## α-cristobalite SiO₂(101) slab with single (Q3) silanols at a coverage of 4.9 nm⁻², C atom (in C6H17HfN2O; bonded to 3 H and N; 3.9 Å above the adsorbate-free surface's top heavy atom) of the adsorbed product of the step O-Hf(NEtMe)3* + H2O → O-Hf(NEtMe)2(OH)* + HNEtMe (earlier: Hf(NEtMe)4 binds at O-H and loses NEtMe as HNEtMe), adsorbed at an areal density of 0.61/nm²
r2SCAN+rVV10 results
remark: the product may have lower forms
shortest bond length C-H: 1.09 Å
longest bond length C-H: 1.10 Å
bond length C-N: 1.45 Å

## clean Mo(110), C atom (bonded to 3 H and N; one of 6 alike) of intact adsorbed ZrCp(NMe2)3, adsorbed at an areal density of 0.89/nm²
r2SCAN+rVV10 results
shortest bond length C-H: 1.09 Å
longest bond length C-H: 1.12 Å
bond length C-N: 1.46 Å
height above the adsorbate-free surface's top heavy atom: 2.8 Å

## O-precovered Ru(0001) (0.25 ML, hcp sites, 2×2), C atom (bonded to 2 H and 2 C; one of 2 alike) of intact adsorbed BuNH2, adsorbed at an areal density of 0.99/nm²
r2SCAN+rVV10 results
shortest bond length C-H: 1.09 Å
longest bond length C-H: 1.10 Å
bond length C-C: 1.52 Å
height above the adsorbate-free surface's top heavy atom: 2.9 Å

## clean Ir(111), C atom (bonded to 3 H and N; one of 2 alike) of intact adsorbed SiMe3(NMe2), adsorbed at an areal density of 0.98/nm²
r2SCAN+rVV10 results
shortest bond length C-H: 1.09 Å
longest bond length C-H: 1.10 Å
bond length C-N: 1.49 Å
height above the adsorbate-free surface's top heavy atom: 2.9 Å